Calculations on cubic Mg2Ge with r2SCAN yield a density of 3.14 g/cm³, an energy above competing phases of -103 meV/atom and a cohesive energy of 2.79 eV/atom. Measurements on it find a density of 3099 kg/m³ (antifluorite).
Calculations on MgCd2Se2S (Cmc21) (temperature: 300, mass of: Cd, mass: 200.6) with Boltzmann equation in r2SCAN+rVV10, with Cd's mass set to 200.6 yield a mean lattice thermal conductivity at 300 K by the Boltzmann equation in r2SCAN, with one element's mass changed of 3.49 W/(m K), a lattice thermal conductivity in its best direction at 300 K by the Boltzmann equation in r2SCAN, with one element's mass changed of 3.82 W/(m K), a lattice thermal conductivity in its worst direction at 300 K by the Boltzmann equation in r2SCAN, with one element's mass changed of 3.25 W/(m K), a ratio of the best direction's lattice thermal conductivity to the worst's at 300 K by the Boltzmann equation in r2SCAN, with one element's mass changed of 1.17, a mean lattice thermal conductivity with one isotope of each element at 300 K by the Boltzmann equation in r2SCAN, with one element's mass changed of 3.56 W/(m K) and a mean width of the phonons, as a share of their frequency, at 300 K by the Boltzmann equation in r2SCAN, with one element's mass changed of 1.80 %.